Crystal	System	Functional	Remark	Result
bare monoclinic HfO2(-111)	ordered monolayer of the amine C4H11N (R-NH2 → RNH2*, R = butyl)	optB88-vdW on rev-vdW-DF2 geometries	not checked against measurements; a small difference, which magnifies errors	differential reaction energy per molecule from 2.29 to 4.58 molecules/nm² (negative = favorable) -1.2 eV
bare Cu(111)	ordered monolayer of the sulfonic acid C4H10O3S (R-SO3H → RSO3* + ½ H2, R = butyl)	optB88-vdW on rev-vdW-DF2 geometries	not checked against measurements; a small difference, which magnifies errors	differential reaction energy per molecule from 3.64 to 4.55 molecules/nm² (negative = favorable) -1.9 eV; differential reaction energy per molecule from 4.55 to 5.21 molecules/nm² (negative = favorable) -0.9 eV
amorphous Al2O3 with 7.2 OH per nm²	inhibitor layer of imidazole (bound by imidazole → imidazole*), 1.11 nm² cell	HSE06-D3(BJ)//r²SCAN+rVV10	r2SCAN+rVV10 missed its lab check on layers' densities and losses; one more molecule would fit; one patch of a glass that a learned potential made; the slab has a lower form	ΔE_rxn per added molecule, 0.9 → 1.8 nm⁻² -1.07 eV; ΔE_rxn per added molecule, 1.8 → 2.7 nm⁻² -0.62 eV
clean ruthenium (0001) surface	inhibitor layer of (dimethylamino)dimethyl(3,3,3-trifluoropropyl)silane (bound by SiMe2(C2H4CF3)(NMe2) → SiC7H15NF3* + ½ H2), cell footprint 1.57 nm²	optB88-vdW//r²SCAN+rVV10	r2SCAN+rVV10 missed its lab check on layers' densities and losses	ΔE_rxn per added molecule, 0 → 0.6 nm⁻² -1.37 eV; ΔE_rxn per added molecule, 0.6 → 1.3 nm⁻² -1.15 eV; ΔE_rxn per added molecule, 1.3 → 1.9 nm⁻² -1.00 eV; ΔE_rxn per added molecule, 1.9 → 2.5 nm⁻² -0.09 eV
bare anatase TiO2(101)	ordered monolayer of the thiol C2H6S (R-SH → RS* + H*, R = ethyl, H* on a surface anion)	BEEF-vdW on rev-vdW-DF2 geometries	not checked against measurements; a small difference, which magnifies errors; at one density or more, protons moved, so the layer isn't quite the equation's product	differential reaction energy per molecule from 2.58 to 3.45 molecules/nm² (negative = favorable) -0.5 eV; differential reaction energy per molecule from 3.45 to 5.17 molecules/nm² (negative = favorable) -0.2 eV
unmodified Cu2O (111) surface	ordered monolayer of the amine C10H6F17N (R-NH2 → RNH2*, R = 1H,1H,2H,2H-perfluorodecyl)	optB88-vdW on rev-vdW-DF2 geometries	not checked against measurements; a non-stoichiometric surface may be more stable; a small difference, which magnifies errors; at one density or more, includes a rearrangement of the surface; at one density or more, the reference surface relaxed to a lower form	differential reaction energy per molecule from 1.61 to 2.15 molecules/nm² (negative = favorable) -2.6 eV
WO3(001) (monoclinic, clean surface)	ordered monolayer of the thiol C6H6S (R-SH → RS* + H*, R = phenyl, H* on a surface anion)	optB88-vdW on rev-vdW-DF2 geometries	not checked against measurements; a small difference, which magnifies errors; at one density or more, protons moved, so the layer isn't quite the equation's product	differential reaction energy per molecule from 1.84 to 3.69 molecules/nm² (negative = favorable) -1.4 eV
hydroxylated m-ZrO2(-111) with 4.5 bridging OH/nm²	inhibitor layer of trimethoxy(propyl)silane (bound by Si(nPr)(OMe)3 + H* → SiC5H13O2* + CH4O), cell footprint 1.33 nm²	ωB97M-V//r²SCAN+rVV10	r2SCAN+rVV10 missed its lab check on layers' densities and losses; sensitive to the site	ΔE_rxn per added molecule, 0 → 0.8 nm⁻² -1.89 eV; ΔE_rxn per added molecule, 0.8 → 1.5 nm⁻² -1.98 eV; ΔE_rxn per added molecule, 1.5 → 2.3 nm⁻² -2.01 eV; ΔE_rxn per added molecule, 2.3 → 3 nm⁻² 0.22 eV
bare W(110)	inhibitor layer of octylphosphonic acid (bound by OctPO3H2 → PC8H18O3* + ½ H2), 1.48 nm² cell	optB88-vdW//r²SCAN+rVV10	r2SCAN+rVV10 missed its lab check on layers' densities and losses	ΔE_rxn per added molecule, 4 → 4.7 nm⁻² -2.99 eV
bare Ir(111)	ordered monolayer of the carboxylic acid C19H38O2 (R-COOH → RCOO* + ½ H2, R = octadecyl)	r²SCAN+rVV10 on rev-vdW-DF2 geometries	not checked against measurements; a thicker slab probably binds a little more strongly; a small difference, which magnifies errors	differential reaction energy per molecule from 3.93 to 4.49 molecules/nm² (negative = favorable) -3.2 eV; differential reaction energy per molecule from 4.49 to 5.24 molecules/nm² (negative = favorable) -0.3 eV
clean platinum (111) surface	inhibitor layer of 3-hexyne (bound by hexyne → C6H9* + ½ H2), cell footprint 1.67 nm²	rev-vdW-DF2//r²SCAN+rVV10	r2SCAN+rVV10 missed its lab check on layers' densities and losses	ΔE_rxn per added molecule, 0 → 0.6 nm⁻² -2.52 eV; ΔE_rxn per added molecule, 0.6 → 1.2 nm⁻² -2.36 eV; ΔE_rxn per added molecule, 1.2 → 1.8 nm⁻² -2.14 eV; ΔE_rxn per added molecule, 1.8 → 2.4 nm⁻² -1.74 eV; ΔE_rxn per added molecule, 2.4 → 3 nm⁻² -0.90 eV; ΔE_rxn per added molecule, 3 → 3.6 nm⁻² 0.58 eV
clean molybdenum (110) surface	inhibitor layer of butyltrihydroxysilane (bound by Si(nBu)(OH)3 → SiC4H11O3* + ½ H2), cell footprint 1.54 nm²	rev-vdW-DF2//r²SCAN+rVV10	r2SCAN+rVV10 missed its lab check on layers' densities and losses; its electronic state is in doubt	ΔE_rxn per added molecule, 3.9 → 4.6 nm⁻² -2.39 eV; ΔE_rxn per added molecule, 4.6 → 5.2 nm⁻² -1.13 eV; ΔE_rxn per added molecule, 5.2 → 5.9 nm⁻² -0.27 eV
amorphous Si3N4 with 4.3 NH2 and 4.3 NH per nm²	inhibitor layer of methanesulfonic acid (bound by MeSO3H + NH2* → CH3SO3* + NH3), 1.16 nm² cell	ωB97M-V//r²SCAN+rVV10	r2SCAN+rVV10 missed its lab check on layers' densities and losses; one patch of a glass that a learned potential made; the slab has a lower form	ΔE_rxn per added molecule, 0 → 0.9 nm⁻² -1.20 eV; ΔE_rxn per added molecule, 0.9 → 1.7 nm⁻² -1.05 eV; ΔE_rxn per added molecule, 1.7 → 2.6 nm⁻² -0.91 eV; ΔE_rxn per added molecule, 2.6 → 3.4 nm⁻² -0.93 eV; ΔE_rxn per added molecule, 3.4 → 4.3 nm⁻² -0.16 eV
bare Au(111) substrate	ordered monolayer of the phosphonic acid C6H7O3P (R-PO(OH)2 → RPO3H* + ½ H2, R = phenyl)	BEEF-vdW on rev-vdW-DF2 geometries	not checked against measurements; without the herringbone reconstruction; a small difference, which magnifies errors	differential reaction energy per molecule from 3.43 to 3.92 molecules/nm² (negative = favorable) 0.3 eV; differential reaction energy per molecule from 3.92 to 4.58 molecules/nm² (negative = favorable) -0.7 eV
methylated amorphous SiO2 as a model for SiOCH, with 2.8 Si–CH3 nm⁻² and 1.4 OH nm⁻²	inhibitor layer of octylphosphonic acid (bound by OctPO3H2 + OH* → PC8H18O3* + H2O), cell footprint 1.45 nm²	HSE06-D3(BJ)//r²SCAN+rVV10	r2SCAN+rVV10 missed its lab check on layers' densities and losses; another form might fill its gaps; one patch of a glass that a learned potential made; the slab may have a lower form	ΔE_rxn per added molecule, 0 → 0.7 nm⁻² -0.81 eV; ΔE_rxn per added molecule, 0.7 → 1.4 nm⁻² 0.09 eV
bare TiN(100)	ordered monolayer of the phosphonic acid C12H27O3P (R-PO(OH)2 → RPO3* + H2, R = dodecyl)	r²SCAN+rVV10 on rev-vdW-DF2 geometries	not checked against measurements; a small difference, which magnifies errors	differential reaction energy per molecule from 3.20 to 3.74 molecules/nm² (negative = favorable) -2.2 eV; differential reaction energy per molecule from 3.74 to 4.48 molecules/nm² (negative = favorable) -3.0 eV
bare wurtzite ZnO(10-10)	ordered monolayer of the phosphonic acid C4H11O3P (R-PO(OH)2 → RPO3H* + H*, R = butyl, H* on a surface anion)	rev-vdW-DF2	not checked against measurements; a small difference, which magnifies errors; at one density or more, protons moved, so the layer isn't quite the equation's product	differential reaction energy per molecule from 2.39 to 2.98 molecules/nm² (negative = favorable) -3.3 eV
bare C54-TiSi2(001)	inhibitor layer of butylphosphonic acid (bound by BuPO3H2 → PC4H10O3* + H*), 1.57 nm² cell	RPBE//r²SCAN+rVV10	r2SCAN+rVV10 missed its lab check on layers' densities and losses; sensitive to the site; the slab has a lower form	ΔE_rxn per added molecule, 0 → 0.6 nm⁻² -1.73 eV; ΔE_rxn per added molecule, 0.6 → 1.3 nm⁻² -1.54 eV; ΔE_rxn per added molecule, 1.3 → 1.9 nm⁻² -1.39 eV; ΔE_rxn per added molecule, 1.9 → 2.6 nm⁻² -1.00 eV; ΔE_rxn per added molecule, 2.6 → 3.2 nm⁻² -1.87 eV; ΔE_rxn per added molecule, 3.2 → 3.8 nm⁻² 0.35 eV